[r2SCAN] Y2NiZn [Amm2]: volume = 21.8 Å³ per atom